Computed values

Crystal & Case & Method & Remark & Formation plus migration energy for long-range diffusion, from the lowest-energy site, charge state +2 [eV] \\
\hline
V_O in a-InGaZnO4 (cooling rate 3 K/ps) & 168-atom supercell, sample 4, EF at the CBM, referenced to ½O2 & DFT (r2SCAN) & a learned potential made the glass; not checked against measurements & 3.80 \\